First-principles data

- amorphous HfO₂ surface with an OH density of 6.7 nm⁻², (cyclopentadienyl)trimethoxohafnium adsorbed on a full inhibitor layer of (dimethylamino)trimethylsilane (bound by SiMe3(NMe2) + H* → SiC3H9* + C2H7N; 2.5 per nm²), cell footprint 1.19 nm²: transition-state theory on rev-vdW-DF2//r²SCAN+rVV10 (remark: not checked against measurements; one patch of a glass that a learned potential made; with estimated vibrations) activation energy for molecular desorption from the Arrhenius equation at 250 °C 0.62 eV, log10 of the molecular desorption rate constant in s⁻¹ at 150 °C 10.9, log10 of the molecular desorption rate constant in s⁻¹ at 250 °C 12.4
- bare W(110) slab, WF6 adsorbed on a full inhibitor layer of aniline (bound by aniline → C6H6N* + ½ H2; 2.7 per nm²), less one molecule per cell,, cell footprint 1.48 nm²: transition-state theory on r²SCAN+rVV10 (remark: not checked against measurements; with estimated vibrations) activation energy for molecular desorption from the Arrhenius equation at 400 °C 3.36 eV, lg(A/s⁻¹) for desorption of the undissociated molecule, T = 400 °C 17.7, log10 of the molecular desorption rate constant in s⁻¹ at 250 °C -14.7, log10 of the molecular desorption rate constant in s⁻¹ at 400 °C -7.5, log10 of the molecular desorption rate constant in s⁻¹ at 550 °C -2.9